Simulation summary

* a-InGaZnO₄, O atom (neighbours Ga at 1.87 Å (which has 5 O), In at 1.99 Å (5 O), In at 2.17 Å (6 O); 2.56 Å from the defect) at an O vacancy (charge +2; the missing O was bonded to 2 In and 2 Ga; nearest metals In at 2.2 Å, Ga at 2.3 Å, Ga at 2.4 Å, In at 2.7 Å and Ga at 3.3 Å), broadening of 1 eV, energy axis shifted so the ZnO peak matches experiment: r²SCAN with a full core hole (remark: not checked against measurements; a learned potential made the glass) maximum cross-section σ_max of the 1st of 3 O K-edge absorption peaks 0.65 Mb, O K-edge absorption cross section at the 2nd of 3 peaks 1.00 Mb, O K-edge absorption cross section at the 3rd of 3 peaks 0.72 Mb